First-principles data

When a Ga atom (neighbours O at 1.79, 1.85 and 1.93 Å; nearest metal Zn at 2.92 Å; 1.85 Å from the defect) with the most spin in its sphere at an O vacancy (charge +1; the missing O was bonded to 1 In and 2 Ga; nearest metals Ga at 1.9 Å, In at 2.2 Å, Ga at 2.6 Å, Zn at 3.2 Å and Zn at 3.3 Å) in amorphous InGaZnO4 of low density (4.75 g/cm³) is calculated with LAK on r2SCAN geometries (remark: not checked against measurements; a learned potential made the glass; the isotropic part lacks core polarization; this form is never the stable one in HSE06), the Ga-69 isotropic HFCC is 1147 MHz, the smallest-magnitude principal value of the ⁶⁹Ga hyperfine tensor is 1093 MHz, the principal ⁶⁹Ga hyperfine coupling constant of intermediate magnitude is 1097 MHz and the ⁶⁹Ga hyperfine coupling Azz (largest-magnitude principal value) is 1251 MHz.

We ran DFT-r2SCAN on a Ga atom (neighbours O at 1.88, 1.92, 1.92, 1.99 and 2.00 Å; nearest metal Ga at 2.72 Å; 3.74 Å from the defect) at an O vacancy (charge +1; the missing O was bonded to 2 Ga and 1 Zn; nearest metals Ga at 1.9 Å, Ga at 2.0 Å, Zn at 2.5 Å, Ga at 3.0 Å and Ga at 3.2 Å) in amorphous Ga-Zn-O with Ga:Zn = 5:1 (remark: not checked against measurements; a learned potential made the glass; this method's Ga and In couplings were 30 to 70% too small in two measured radicals; the isotropic part lacks core polarization; this form is never the stable one in HSE06) and found that its Ga-69 isotropic HFCC is 34.5 MHz, its smallest-magnitude principal value of the ⁶⁹Ga hyperfine tensor is 33.3 MHz, its principal ⁶⁹Ga hyperfine coupling constant of intermediate magnitude is 33.6 MHz and its ⁶⁹Ga hyperfine coupling Azz (largest-magnitude principal value) is 36.5 MHz.

We ran DFT-r2SCAN on a Ga atom (neighbours O at 1.86, 1.87, 1.88 and 1.94 Å; nearest metal Ga at 2.81 Å; 1.96 Å from the defect) at an O vacancy (charge +1; the missing O was bonded to 1 In and 2 Ga; nearest metals Ga at 1.9 Å, Ga at 2.0 Å, In at 2.5 Å, In at 2.9 Å and Ga at 3.2 Å) in amorphous In-Ga-O with In:Ga = 1:1 (remark: not checked against measurements; a learned potential made the glass; it may ionize in a larger cell; this method's Ga and In couplings were 30 to 70% too small in two measured radicals; the isotropic part lacks core polarization; this form is never the stable one in HSE06) and found that its Ga-69 isotropic HFCC is 233 MHz, its smallest-magnitude principal value of the ⁶⁹Ga hyperfine tensor is 210 MHz, its principal ⁶⁹Ga hyperfine coupling constant of intermediate magnitude is 215 MHz and its ⁶⁹Ga hyperfine coupling Azz (largest-magnitude principal value) is 274 MHz.

When a Ga atom (neighbours O at 1.92, 1.92, 1.94, 1.95 and 1.97 Å; nearest metal Ga at 2.84 Å; 4.21 Å from the defect) at an O vacancy (charge +1; the missing O was bonded to 1 Ga and 3 Zn; nearest metals Ga at 1.6 Å, Zn at 2.0 Å, Zn at 2.0 Å, Zn at 2.6 Å and Zn at 3.5 Å) in amorphous phase of In-Ga-Zn-O with 1:3:6 cation stoichiometry is calculated with HSE06 on r2SCAN geometries (remark: not checked against measurements; a learned potential made the glass; this method's Ga and In couplings were 30 to 70% too small in two measured radicals; the isotropic part lacks core polarization; this form is never the stable one in HSE06), the Ga-69 isotropic HFCC is 42.3 MHz, the smallest-magnitude principal value of the ⁶⁹Ga hyperfine tensor is 39.6 MHz, the principal ⁶⁹Ga hyperfine coupling constant of intermediate magnitude is 40.2 MHz and the ⁶⁹Ga hyperfine coupling Azz (largest-magnitude principal value) is 46.9 MHz.